(100)-oriented tetragonal TaMnPt2 surface in #139, 5.8-Å-thick slab by LDA → D(E) averaged from about 0.2 eV below to about 0.2 eV above EF 0.974 states/eV per atom, spin polarization around the Fermi energy -10.34 %, maximum atom-resolved spin moment 3.772 μ_B
orthorhombic MgLa2Zn3In4 in #21, Cd incorporated on the In sublattice (Cd_In) (site 2 of 3), 1 in every 12 substituted by PBEsol → D(E) averaged from about 0.4 eV below to about 0.4 eV above EF 0.372 states/eV per atom
(11-20)-oriented hexagonal CrIr surface in #187, 6.6-Å-thick slab by TM → specific surface energy 3.73 J m⁻²
monoclinic TiSnSe2Te2 in #10, neutral vacant Se site (Va_Se), cell size N_atoms = 24 by LDA → D(E) averaged from about 0.4 eV below to about 0.4 eV above EF 0.429 states/eV per atom
(11-20)-oriented rhombohedral Sc2InS surface in #166, 7.1-Å-thick slab by MVS → workfunction 3.14 eV
tetragonal CrPd14Ag in #123, neutral B interstitial (B_i), 32-atom simulation cell, with respect to the elemental phases by SevenNet-0 (machine-learned potential) → formation enthalpy -1.05 eV
rhombohedral CsCrTe2 in #160, neutral vacant Te site (Va_Te) (site 1 of 2), 28-atom simulation cell, with respect to the elemental phases by HSE06 (remark: doubtful: it includes the strain energy of another functional's geometry) → formation enthalpy 1.85 eV
orthorhombic Ti2TaVO8 in #44 by PBEsol → average volume per atom 10.6 Å3/atom
(11-20)-oriented trigonal SrMgAu2Ge2 surface in #164, 6.6-Å-thick slab by r2SCAN+SOC → specific surface energy 0.91 J m⁻²
(100)-oriented tetragonal Sc2As surface in #129, 11.8-Å-thick slab by HISS+SOC → workfunction 3.46 eV
(001)-oriented monoclinic TiTa2Ge3Si3 surface in #5, 13.3-Å-thick slab by r2SCAN+rVV10 → D(E) averaged from about 0.2 eV below to about 0.2 eV above EF 0.561 states/eV per atom
tetragonal Zr2MoRh in #123, Pb incorporated on the Mo sublattice (Pb_Mo), 1 in every 8 substituted by PBEsol → substitution energy 0.13 eV
hexagonal TaNb2WS8 in #187, Se incorporated on the S sublattice (Se_S) (site 3 of 4), 1 in every 32 substituted by MACE-MPA-0 (machine-learned potential) (remark: doubtful: it includes the strain energy of another functional's geometry) → substitution energy 0.37 eV
HfIr5Al4 in P4/mmm by HSE06 (remark: doubtful) → D(E) averaged from about 0.4 eV below to about 0.4 eV above EF 0.130 states/eV per atom
(001)-oriented tetragonal YCu4 surface in #139, 4.4-Å-thick slab by BEEF-vdW → D(E) averaged from about 0.2 eV below to about 0.2 eV above EF 0.592 states/eV per atom
Mg4AlSn in P4/mmm by PBEsol (remark: without LO-TO splitting) → highest optical phonon frequency at Γ 274 cm-1
hexagonal gallium(III) sulfide, Mn incorporated on the Ga sublattice (Mn_Ga) (site 1 of 2), 1 in every 12 substituted by HSE06 → substitution energy 0.47 eV
(100)-oriented tetragonal LaAgGa2Al surface in #119, 8.5-Å-thick slab by SG4 → D(E) averaged from about 0.2 eV below to about 0.2 eV above EF 0.518 states/eV per atom
tetragonal Sc2VAsO8 in #119 by HSE06 → strong-absorption onset (α = 10 μm⁻¹) 5.417 eV, reflectivity at 589 nm 11.01 %, real refractive index (589 nm) 1.993, k (589 nm) 0.000, real refractive index (193 nm) 2.430
(11-20)-oriented rhombohedral AgSb3 surface in #166, 12.6-Å-thick slab by LDA (remark: doubtful: it includes the strain energy of another functional's geometry) → specific surface energy 0.69 J m⁻²
monoclinic ZrTiGe2O8 in #3, neutral vacant O site (Va_O) (next to 2 Ge and 1 Zr), cell size N_atoms = 24 by optB86b-vdW → calculated maximum bandgap in the neighbourhood of the Fermi energy 1.971 eV, calculated highest occupied to lowest unoccupied eigenvalue gap 1.971 eV
rhombohedral ScCd3InO6 in #160, Pb incorporated on the In sublattice (Pb_In), 1 in every 4 substituted by r2SCAN (remark: doubtful: the moment doesn't fit the electron count, so bands are partly filled on this k-mesh) → total spin magnetic moment of the cell 0.556 μ_B, maximum atom-resolved spin moment 0.088 μ_B
Y3Au2Zn, (110) thin film, around 13 angstroms thick, outermost gold swapped out for silver by r2SCAN → D(E) averaged from about 0.2 eV below to about 0.2 eV above EF 0.703 states/eV per atom
tetragonal YSc2Al in #123, neutral Al-on-Sc antisite defect (Al_Sc), 32-atom simulation cell, with respect to the elemental phases by r2SCAN → formation enthalpy -0.55 eV